Task: estimate the r2SCAN+rVV10 result for vacancy-compensated Al-doped Pca2₁ Hf0.5Zr0.5O2, Al on 12.5% of cation sites and vacancies on 3.12% of O sites (clamped to the polar phase's (001) plane at -2% biaxial strain, in its own lowest orientation, one quasi-random Hf14Zr14Al4O62 cell) (remark: not checked against measurements).
Answer: energy relative to the monoclinic film 62.5 meV per formula unit

Q: What does r2SCAN give for La-doped antipolar orthorhombic Pbca ZrO2 with 6.25% La on the cation sites and 1.56% charge-compensating O vacancies on the O sites (clamped to the polar phase's (111) plane at +3% biaxial strain, in its own lowest orientation, one quasi-random Zr30La2O63 cell) (remark: not checked against measurements)?
A: The energy relative to the monoclinic film is 31.7 meV per formula unit.

Q: What does HSE06 on r2SCAN+rVV10 geometries give for La-doped tetragonal (P42/nmc) ZrO2 with La on 12.5% of cation sites and compensating vacancies on 3.12% of O sites (clamped to the polar phase's (111) plane at +2% biaxial strain, in its own lowest orientation, one quasi-random Zr28La4O62 cell) (remark: the same calculation in r2SCAN+rVV10 missed its lab check; the tetragonal cell is distorted, and is tetragonal only on average)?
A: The energy relative to the monoclinic film is -47.8 meV per formula unit.